Calculated properties

Within HSE06 on r2SCAN geometries, an O atom (bonded to 2 In and 1 Ga; 3.55 Å from the defect) at an O vacancy holding one H (charge -1; as H on metal; the missing O was bonded to 2 In and 2 Zn; nearest metals In at 2.0 Å, Zn at 2.0 Å, In at 2.5 Å, Zn at 2.8 Å and Ga at 3.6 Å) in amorphous InGaZnO4 (remark: such values missed their lab check; a learned potential made the glass; it may ionize in a larger cell; metals trap two of the electrons, and in HSE06 such forms are almost never as stable as charge +1) is found to have a C_Q (e²qQ/h) of ¹⁷O of 4.32 MHz.